First-principles data

Formula  Space group  System  Method  Remark  Result
alpha-cristobalite silicon dioxide  P41212, tetragonal  neutral vacant Si site, periodic cell with 24 atoms  GGA-PBE  -  mean outward shift of the defect site's first shell of neighbours -0.179 Å; largest shift of a host atom 0.503 Å
ordered ThSi0.5Ge0.5  Pmc21, orthorhombic  (010) slab, thickness t = 11.7 Å  r²SCAN  -  density of states within about 0.2 eV of the Fermi level 0.839 states/eV per atom
WC  Cmcm  (001) surface, 8.9 Å film  GGA-PBE  -  density of states within about 0.2 eV of the Fermi level 0.556 states/eV per atom
ordered CdSe0.5Te0.5  P3m1, trigonal  (11-20) slab, thickness t = 4.4 Å  HSE06+D3(BJ)  -  electron affinity 3.07 eV
NbTi3C4  R-3m, rhombohedral  -  GGA-PBE  -  density of states within about 0.4 eV of the Fermi level 0.249 states/eV per atom
YScInN3  I4mm, tetragonal  -  GGA-PBE  -  elastic Debye temperature 565.3 K
CoNiSi4  I41/amd, tetragonal  (110) slab, thickness t = 5.7 Å  GGA-PBE  -  density of states within about 0.2 eV of the Fermi level 0.590 states/eV per atom
δ-titanium mononitride  -  neutral vacant Ti site, supercell of 32 atoms, under nitrogen-rich conditions  MACE-MPA-0 (machine-learned potential)  -  formation energy 0.02 eV
SnSi2Ge3  I-4m2, tetragonal  (100) slab, 6.1 Å film with H-terminated surfaces  PBE0@PBE  -  theoretical smallest direct gap 2.385 eV
ordered IrSi0.25Ge0.75  R3, rhombohedral  Sb-for-Si substitution, 1/4 substitution  vdW-DF-cx  doubtful: it includes the strain energy of another functional's geometry  substitution energy 1.83 eV
GeSi2  P3m1, trigonal  neutral vacant Si site (site 8 of 8), supercell of 48 atoms, under germanium-rich conditions  GGA-PBEsol  doubtful: it includes the strain energy of another functional's geometry  formation energy 2.22 eV
B2 RhAl  Pm-3m  -  GGA-PBEsol  -  density of states within about 0.2 eV of the Fermi level 0.293 states/eV per atom; mean Fermi velocity 5.413 10⁵ m/s